DFT results

We ran DFT-r2SCAN on the (10-12) surface of Sc<sub>2</sub>O<sub>2</sub>S (scandium oxysulphide) (P6<sub>3</sub>/mmc, hexagonal) (outermost layer Sc, subsurface O, from the bulk band edges) and found that its ionization potential is 4.23 eV. We ran r2SCAN with HSE06 band edges on a H interstitial (H<sub>i</sub>) in LaCuHf<sub>2</sub>N<sub>4</sub> (Cmcm, orthorhombic) (optimal growth conditions for forming the defect) and found that its formation energy with Fermi level in mid gap is 0.83 eV. When the (111) surface of La<sub>3</sub>InB (Pm-3m, cubic) (outermost layer a half-occupied layer of B, subsurface La<sub>3</sub>In) is calculated with DFT-r2SCAN, the tensile surface stress averaged over directions is 0.5 N/m. We ran r2SCAN+rVV10 on Pb2HgO2Cl2 (C2/m) and found that its calculated layer band gap is 3.40 eV, its calculated layer least direct gap is 3.58 eV and its calculated layer band gap with spin-orbit coupling is 3.11 eV. We ran DFT-HSE06 on the vacancy-Ga pair (VAs–GaAs) in zincblende gallium monoarsenide (F-43m, cubic) (remark: Ga_As–v_As can rearrange into a lower defect) and found that its net spin moment (charge +2) is 1 μB, its net spin moment (charge +1) is 0 μB, its net spin moment (charge 0) is 1 μB and its net spin moment (charge -1) is 0 μB. We ran r2SCAN+U on the (10-10) surface of FeAl2F9 (P-3m1) (ending in half a plane of F over AlF, 2 F and FeF) and found that its mean surface energy is 0.83 J/m², its filled surface states above valence top is 1.08 eV and its mean tensile surface stress averaged over directions is 0.2 N/m. When the (001) surface of Ta<sub>5</sub>B<sub>6</sub> (Cmmm, orthorhombic) (outermost layer Ta<sub>2</sub>B<sub>4</sub>, subsurface Ta<sub>3</sub>B<sub>2</sub>) is calculated with DFT-r2SCAN, the work function is 4.58 eV. We ran r2SCAN with HSE06 band edges on the point defect H_i in La3CoWO6S3 (P63/m, no. 176) (under the most favorable growth conditions for the defect) (remark: further charges may be stable) and found that its formation energy with Fermi level in mid gap is 1.34 eV.